Task: estimate the LDA result for AlAu$_{2}$ (space group No. 140).
Answer: formation energy -0.3 eV/atom
As measured, AlAu2 (γ) has a formation enthalpy of -104.7 kJ/mol.

Task: estimate the LDA result for CaCs$_{2}$Se$_{2}$ (space group No. 72) (remark: doubtful: it includes the strain energy of another functional's geometry).
Answer: formation energy -1.4 eV/atom

Task: estimate the rSCAN result for Nb$_{4}$B$_{2}$SnP (space group No. 187) (remark: doubtful: it includes the strain energy of another functional's geometry).
Answer: formation energy -0.7 eV/atom

Q: What does PET-OMat-S+D3(BJ) (machine-learned potential) give for ZnLiRbS$_{2}$ (space group No. 15)?
A: The formation energy is -1.2 eV/atom.

Task: estimate the r2SCAN result for Pt$_{4}$Ti$_{4}$Si$_{3}$Ge (space group No. 215).
Answer: formation energy -1.0 eV/atom

Q: What does SevenNet-0 (machine-learned potential) give for Bi$_{2}$Eu$_{3}$ (space group No. 164)?
A: The formation energy is -0.9 eV/atom.

Q: What does HSE06 give for LiMoOsIn (space group F-43m)?
A: The formation energy is 0.0 eV/atom.

Q: What does r2SCAN+SOC give for GaCuMgSe$_{3}$ (space group No. 8) (remark: doubtful: it includes the strain energy of another functional's geometry)?
A: The formation energy is -0.8 eV/atom.

Task: estimate the LAK result for PbLi$_{2}$GeS$_{3}$Se (space group No. 8) (remark: doubtful: it includes the strain energy of another functional's geometry).
Answer: formation energy -1.0 eV/atom

Task: estimate the r2SCAN+rVV10 result for Zn$_{3}$Hg$_{2}$SeTe$_{4}$ (space group No. 160) (remark: doubtful: it includes the strain energy of another functional's geometry).
Answer: formation energy -0.4 eV/atom

Q: What does PBEsol give for Hg$_{2}$PbMgS$_{4}$ (space group No. 121)?
A: The formation energy is -0.5 eV/atom.

Q: What does revTPSS give for CaAuP (space group P63/mmc) (remark: doubtful: it includes the strain energy of another functional's geometry)?
A: The formation energy is -0.9 eV/atom.

Q: What does LDA give for CuRhMo$_{2}$ (space group No. 47)?
A: The formation energy is 0.0 eV/atom.

Q: What does LDA give for ScHgGaAl (space group Pmmm)?
A: The formation energy is -0.5 eV/atom.

Q: What does PET-OMat-S (machine-learned potential) give for Zr$_{3}$CN$_{2}$ (space group No. 71)?
A: The formation energy is -1.6 eV/atom.

Task: estimate the r2SCAN-L result for ReMo$_{2}$S$_{5}$Te (space group No. 8) (remark: doubtful: it includes the strain energy of another functional's geometry).
Answer: formation energy -0.7 eV/atom

Task: estimate the r2SCAN+SOC result for LaAuGa (space group Imm2).
Answer: formation energy -0.9 eV/atom

Q: What does LDA give for AuKCs$_{3}$Cl$_{3}$ (space group No. 123)?
A: The formation energy is -1.6 eV/atom.

Task: estimate the PBEsol result for Y3LuGa3B (space group Cm).
Answer: formation energy -0.5 eV/atom

Q: What does MACE-MPA-0 (machine-learned potential) give for CuRuNbMo (space group No. 10)?
A: The formation energy is 0.0 eV/atom.

Q: What does vdW-DF3-opt2 give for TiHf$_{2}$S$_{3}$Se$_{3}$ (space group No. 146)?
A: The formation energy is -1.5 eV/atom.

Q: What does r2SCAN give for Sn$_{2}$GaMgBa (space group No. 119)?
A: The formation energy is -0.5 eV/atom.

Task: estimate the MS-PBEl result for YCuP (space group P-62m) (remark: doubtful: it includes the strain energy of another functional's geometry).
Answer: formation energy -0.8 eV/atom

Q: What does r2SCAN+rVV10 give for RhSrGe$_{2}$Si (space group No. 107)?
A: The formation energy is -0.6 eV/atom.

Task: estimate the PBEsol result for Al2SeS (space group P2/m).
Answer: formation energy -0.7 eV/atom

Task: estimate the r2SCAN+D3(BJ) result for ZrSn2S5Se (space group P3m1).
Answer: formation energy -1.0 eV/atom

Task: estimate the SCAN+rVV10 result for Sr3Ga2O6 (space group I4/mmm).
Answer: formation energy -2.7 eV/atom

Q: What does PBEsol give for BaBeAsH (space group P3m1)?
A: The formation energy is -0.7 eV/atom.

Q: What does optB88-vdW give for YLa$_{2}$Mg (space group No. 123)?
A: The formation energy is 0.0 eV/atom.

Task: estimate the r2SCAN+D3(BJ) result for Sb$_{2}$S$_{3}$ (space group No. 2).
Answer: formation energy -0.3 eV/atom
When Sb2S3 (amorphous) is measured, the formation enthalpy is -151 kJ/mol (298 K, orange form).

Task: estimate the AM05 result for MgTi2Pt2 (space group Immm).
Answer: formation energy -0.6 eV/atom

Q: What does PET-OMat-S+D3(BJ) (machine-learned potential) give for InGa5N5As (space group P3m1)?
A: The formation energy is -0.3 eV/atom.